harmonic transition-state theory on optB88-vdW//rev-vdW-DF2 gives the elementary step HI(ads) + O(ads) → OH(ads) + I(ads) on Mo(111) (remark: the same calculation in rev-vdW-DF2 missed its lab check on barriers) a log10 k_fwd (s⁻¹ per site, unit coverages) at 200 °C of 10.4, a log10 k_fwd (s⁻¹ per site, unit coverages) at 300 °C of 10.8, a log10 k_fwd (s⁻¹ per site, unit coverages) at 400 °C of 11.1 and a log₁₀(k_−1/s⁻¹), reverse step, per site with θ = 1 for each reacting adsorbate, T = 300 °C of -4.6.
harmonic transition-state theory on rev-vdW-DF2 gives the reaction Al(hfac)(CH3)* → Al(hfac)* + CH3* on Ru(0001) (hfac: hexafluoroacetylacetonate) (remark: this method missed its lab check on barriers) a log10(k1/s⁻¹), forward step, T = 200 °C of 2.9, a log10(k1/s⁻¹), forward step, T = 300 °C of 4.5, a log10(k1/s⁻¹), forward step, T = 400 °C of 5.6 and a log₁₀(k_−1/s⁻¹), reverse step, per site with θ = 1 for each reacting adsorbate, T = 300 °C of 6.1.